We ran DFT-r2SCAN on a Ga atom (bonded to 4 O; 2.86 Å from the defect) at an O vacancy holding two H (charge +2; as one H on metal and a hydroxyl; the missing O was bonded to 3 In; nearest metals In at 2.0 Å, In at 2.1 Å, In at 2.3 Å, Zn at 3.1 Å and In at 3.2 Å) in amorphous InGaZnO4 (remark: not checked against measurements; a learned potential made the glass; without the cell's charged background, about 0.2 eV higher per unit of positive charge; with the core hole its sign may differ) and found that its initial-state contribution to the Ga 1s binding energy shift from the average over Ga atoms in the defect-free film is 0.11 eV and its change in the atom's initial-state Ga 1s binding energy on introducing the defect is 0.07 eV.